First-principles data

phosphorus incorporated on the aluminum sublattice at the Σ5 (210) symmetric tilt grain boundary about [001] in CsCl-type NiAl, 1.36 solutes per nm² of boundary by RPBE (remark: not checked against measurements) -> lowest segregation energy relative to the same kind of site in bulk NiAl (negative if bound) -0.95 eV